compound, symmetry, case, method, result
W5Mo7, C2/m, -, r²SCAN+SOC, density of states N(E) averaged over approximately EF ± 0.4 eV 0.514 states/eV per atom
potassium osmium bromide K2OsBr6, C2/m, "(0 0 1) face, film thickness 11.9 Å", DFT-r2SCAN, highest spin magnetic moment among all atomic sites 1.395 Bohr magnetons